According to transition-state theory on optB88-vdW//r²SCAN+rVV10, the reaction Hf(NEtMe)4 → HfC12H32N4(H)* (in which the surface's O-H bond parts, with what it took from the surface in brackets; Hf(NEtMe)4 = tetrakis(ethylmethylamido)hafnium) at a full inhibitor layer of trimethoxy(propyl)silane (bound by Si(nPr)(OMe)3 + H* → SiC5H13O2* + CH4O; 2.5 per nm²), less one molecule per cell, on amorphous HfO2 surface bearing 6.7 OH groups per nm² (1.19 nm² supercell, gas pressure 10 Pa) (remark: not checked against measurements; one patch of a glass that a learned potential made; with estimated vibrations) has a log10(k_rev/s⁻¹) at 250 °C of 11.4.
According to transition-state theory on rev-vdW-DF2//r²SCAN+rVV10, the reaction [C6H6N]* + ZrCl4 → Cl* + [C6H6N]ZrCl3 at a full inhibitor layer of aniline (bound by aniline → C6H6N* + ½ H2; 4.5 per nm²) on TiN (100), bare (1.78 nm² supercell, gas pressure 10 Pa) (remark: not checked against measurements; from a constrained structure, not a true saddle; in the adsorbed product the ligand only bridges to the surface; the constraint may raise the top; with estimated vibrations) has a log10(k_rev/s⁻¹) at 250 °C of 7.5.